{"compound": "alpha-SnO", "space_group": "No. 129", "system": "chlorine at the oxygen position (ClO)", "method": "r2SCAN+rVV10", "nearest-neighbour Cl–Sn distance, charge state +1 [Å]": 2.54, "displacement of Cl from the lattice site in charge state +1 [Å]": 0.73}